First-principles data

Calculations on Y₆MnGe₂S₁₄ in #143 with r2SCAN shifted to the HSE06 gap yield a theoretical absorption threshold measured from the band-gap energy of 0.02 eV, a photon energy hν at the 10 per micron onset of direct absorption of 3.78 eV, a direct optical absorption coefficient α at λ = 589 nm of 0.00 per μm and a photovoltaic efficiency limit of a 0.5 μm film from direct optical transitions of 7.7 %.
With r2SCAN+rVV10 shifted to the HSE06 gap, we obtain for NaPbAuS2 in P2/c a theoretical absorption threshold measured from the band-gap energy of 1.24 eV, a photon energy hν at the 10 per micron onset of direct absorption of 3.17 eV, a direct optical absorption coefficient α at λ = 589 nm of 0.00 per μm and a photovoltaic efficiency limit of a 0.5 μm film from direct optical transitions of 5.0 %.
With r2SCAN shifted to the HSE06 gap with spin–orbit coupling, we obtain for Fr₂RbTaPo₄ in #121 a theoretical absorption threshold measured from the band-gap energy of 0.02 eV, a photon energy hν at the 10 per micron onset of direct absorption of 2.06 eV, a direct optical absorption coefficient α at λ = 589 nm of 11 per μm and a photovoltaic efficiency limit of a 0.5 μm film from direct optical transitions of 32.2 %.
With r2SCAN shifted to the HSE06 gap, we obtain for AgVS₂ in #187 a theoretical absorption threshold measured from the band-gap energy of 0.16 eV, a photon energy hν at the 10 per micron onset of direct absorption of 0.92 eV, a direct optical absorption coefficient α at λ = 589 nm of 32 per μm and a photovoltaic efficiency limit of a 0.5 μm film from direct optical transitions of 10.0 %.
Calculations on Ca4MnN4 in Pnma with r2SCAN shifted to the HSE06 gap yield a theoretical absorption threshold measured from the band-gap energy of 0.01 eV, a photon energy hν at the 10 per micron onset of direct absorption of 2.13 eV, a direct optical absorption coefficient α at λ = 589 nm of 5.9 per μm and a photovoltaic efficiency limit of a 0.5 μm film from direct optical transitions of 19.8 %.
Calculations on Ta₃SIBr₆ in #156 with r2SCAN+rVV10 shifted to the HSE06 gap yield a theoretical absorption threshold measured from the band-gap energy of 0.00 eV, a photon energy hν at the 10 per micron onset of direct absorption of 1.84 eV, a direct optical absorption coefficient α at λ = 589 nm of 5.3 per μm and a photovoltaic efficiency limit of a 0.5 μm film from direct optical transitions of 30.0 %.
Calculations on K₂CaCeSe₄ in #10 with r2SCAN+rVV10 shifted to the HSE06 gap yield a theoretical absorption threshold measured from the band-gap energy of 0.38 eV, a photon energy hν at the 10 per micron onset of direct absorption of 2.61 eV, a direct optical absorption coefficient α at λ = 589 nm of 0.22 per μm and a photovoltaic efficiency limit of a 0.5 μm film from direct optical transitions of 15.7 %.
With r2SCAN+rVV10 shifted to the HSE06 gap, we obtain for CaPmCuSe₃ in #11 (remark: 4f levels left out) a theoretical absorption threshold measured from the band-gap energy of 0.76 eV, a photon energy hν at the 10 per micron onset of direct absorption of 3.10 eV, a direct optical absorption coefficient α at λ = 589 nm of 1.3 per μm and a photovoltaic efficiency limit of a 0.5 μm film from direct optical transitions of 14.1 %.